Calculated properties

Hf3Cu2Ag (Cmm2) was studied in v2-sregTM, where its calculated bandgap equals 0.00 eV.
AlGa₂InP₄ (P-4m2) (under biaxial strain of -0.5% in the (001) plane) was studied in PBEsol, where its calculated minimum direct band gap equals 1.359 eV.